Calculated properties

Q: What does PBEsol give for a slab cut parallel to the (110) plane of Ta4WRu (about 9 Å thick)?
A: The work function is 4.66 eV.

Q: What does PBEsol give for neutral v_O (5-fold site) in NaBa2Ta3O9 (space group #164) (30-atom cell, from the pure elements)?
A: The formation energy is 6.72 eV.

Task: estimate the r²SCAN result for the (11-20) facet of GaAl2B2As5 (space group #160) (7.5 Å film).
Answer: calculated smallest direct gap 1.318 eV

Task: estimate the r²SCAN result for C_N in Ti4SiN2 (space group #63) (1 in 12).
Answer: density of states within about 0.4 eV of the Fermi level 0.483 states/eV per atom

Q: What does r²SCAN give for Sc3SeS2 (space group #71)?
A: The lattice constant a is 3.743 Å, the lattice constant b is 5.295 Å and the lattice constant c is 11.24 Å.

Task: estimate the HISS result for the (100) facet of Sr2NiO3Cl (space group #129) (3.8 Å film) (remark: doubtful).
Answer: electron affinity 5.38 eV

Task: estimate the PBEsol result for neutral v_Ag (4-fold site) in Ag2CoAlF7 weberite (44-atom cell, from the pure elements).
Answer: formation energy -0.90 eV

Task: estimate the HSE06 result for the (10-10) facet of ZrNi3Zn2 (space group #164) (10.8 Å film).
Answer: calculated band gap 0.00 eV

Q: What does SevenNet-0 (machine-learned potential) give for Co3Ni3In2 (space group Fmmm)?
A: The shear modulus (Hill average) is 48.12 GPa, the Young's modulus (Hill average) is 131.1 GPa, the highest zone-centre vibration of the computed cell is 249.1 cm⁻¹, the Poisson's ratio (Hill average) is 0.362, the longitudinal speed of sound in a polycrystal is 4.921 km/s and the transverse speed of sound in a polycrystal is 2.287 km/s.

Task: estimate the r²SCAN result for the (100) facet of Cs2MnF2Cl4 (space group #139) (10.3 Å film).
Answer: surface energy 0.13 J/m2

Q: What does r²SCAN give for CsCuSe (space group #63)?
A: The formation energy is -0.86 eV/atom.

Task: estimate the r²SCAN result for Hf2WAl3 (space group #166).
Answer: elastic constant C33 295.5 GPa, elastic constant C44 118.4 GPa, Poisson's ratio (Hill average) 0.220, longitudinal speed of sound in a polycrystal 5.466 km/s, transverse speed of sound in a polycrystal 3.273 km/s and elastic Debye temperature 415.9 K

Q: What does HSE12s give for the (11-20) facet of Y2RhZn6 (space group #164) (11.1 Å film)?
A: The work function is 4.01 eV.

Task: estimate the BEEF-vdW result for Ir_Au in A15 Ta3Au (1 in 8).
Answer: substitution energy -1.96 eV

Q: What does HSE06 give for VN (space group #109)?
A: The calculated smallest direct gap is 0.621 eV.

Q: What does r²SCAN give for neutral Cu_Sr in SrCuBiS3 (space group #63) (36-atom cell)?
A: The calculated widest gap near the Fermi level is 1.075 eV and the calculated gap between filled and empty levels is 0.344 eV.

Experimentally, bulk HfSi2 (Cmcm) has a band gap of 0 eV (metallic, no gap).
Task: estimate the HSE06 result for the (0001) surface of HfSi2 (space group P6222) (11.3 Å film).
Answer: calculated band gap 0.00 eV

Task: estimate the HISS result for the (110) surface of Y2PdAg (space group P4/mmm) (14.9 Å film) (remark: doubtful: it includes the strain energy of another functional's geometry).
Answer: surface energy 1.02 J/m2

Task: estimate the r2SCAN+D3(BJ) result for an isolated sheet of PdSe6I2 (space group #2) (2 layers).
Answer: electron effective mass 2.10 m_e

Task: estimate the HSE06 result for Sr_Ba (site 2 of 2) in BaGaGe (space group #194) (1 in 12).
Answer: density of states within about 0.4 eV of the Fermi level 0.366 states/eV per atom

Task: estimate the HSE06 result for a slab cut parallel to the (110) plane of MgZrAg (about 12 Å thick (on the ordered crystal's own axes), with Au for the outermost Ag).
Answer: density of states within about 0.2 eV of the Fermi level 0.493 states/eV per atom

Q: What does TASK give for the (11-20) facet of CsPo (space group #194) (12.4 Å film)?
A: The calculated band gap is 0.00 eV.

Task: estimate the r²SCAN result for the (100) surface of CaAuZn3 (space group I4mm) (6.1 Å film).
Answer: surface energy 0.94 J/m2

Task: estimate the AM05 result for neutral v_Ge (site 4 of 10) in Ge10SiC (space group #8) (36-atom cell, from the pure elements) (remark: doubtful: it includes the strain energy of another functional's geometry).
Answer: formation energy 2.16 eV